First-principles data

With r2SCAN meta-GGA, we obtain for K_V in hexagonal V2AlC in P63/mmc a local magnetic moment on K of 0.02 μ_B, a V_rel of 17.7 Å3, a nearest K–C separation of 2.46 Å, a nearest K–Al separation of 2.67 Å and a nearest K–V separation of 3.00 Å.
Calculations on K diffusion by exchange with a vacancy in tetragonal Ti2N in P42/mnm (on the Ti sublattice, in a pair with one Ti vacancy) with r2SCAN meta-GGA yield a magnetic moment of K at the transition state of 0 μ_B, a defect relaxation volume in the saddle-point configuration of 7.6 Å3, a shortest K-N interatomic distance at the saddle point of 2.33 Å and a shortest K-Ti interatomic distance at the saddle point of 2.69 Å.